Q: What does DFT (PBEsol) give for the (11-20) surface of KLiMnCl6 in P312 (12.5 Å thick film)?
A: The CBM depth below vacuum is 6.56 eV.

Q: What does HSE06 hybrid DFT give for the (001) surface of PtS2 in Fd-3m (10.0 Å film)?
A: The CBM depth below vacuum is 5.12 eV.

Task: estimate the TASK result for a nanosheet of CuC2NH2Br in P-1 (2-layer).
Answer: CBM depth below vacuum 3.29 eV

Task: estimate the HSE06 hybrid DFT result for the (0 1 0) surface of ordered InP0.5As0.5 in Cm (6.3 Å thick film).
Answer: CBM depth below vacuum 4.33 eV